First-principles data

Compound & Space group & Case & lab value & Method & Calculated bandgap [eV] \\
\hline
orthorhombic TiNbO₄ & Pmma, orthorhombic & (100) facet, film 3.9 angstroms in thickness & - & DFT-PBEsol & 0.00 \\
tetragonal V₃B₂ & P4/mbm, tetragonal & (100) facet, film 8.5 angstroms in thickness & bulk V3B2 (P4/mbm): band gap 0 eV (metallic, no gap) & DFT-r2SCAN & 0.00 \\
orthorhombic InAlS₂Se & Cmc2₁, orthorhombic & - & - & B1WC & 2.62 \\
monoclinic ScGaAlInN₄ & Pm, monoclinic & - & - & RS-DDH & 3.11 \\
ScRhAs & P-62m & (10-10) surface, 17.0 Å film & - & DFT-HSE06 & 0.00 \\
PtB & P-3m1 & (11-20) surface, 7.7 Å film & - & r2SCAN+SOC & 0.00 \\
monoclinic TaNi₄Ga & C2/m, monoclinic & (010) facet, film 15.5 angstroms in thickness & - & DFT-HSE06 & 0.00 \\
trigonal Ag₃Cu₂Al₃ & P3m1, trigonal & (112̄0) facet, film 7.1 angstroms in thickness & - & DFT-HSE06 & 0.00 \\
monoclinic Ag₂HgGeSSe₃ & Cm, monoclinic & (010) facet, film 16.6 angstroms in thickness & - & WC & 0.54 \\
tetragonal YRh₂Zn₂ & P4/mbm, tetragonal & - & - & r2SCAN+D3(BJ)-ATM & 0.00 \\
tetragonal LaTaO₄ & I4₁/a, tetragonal & (101) facet, film 4.9 angstroms in thickness & - & DFT-PBEsol & 4.28 \\
HfZr2N & Cmc21 & - & - & HSEsol & 0.00 \\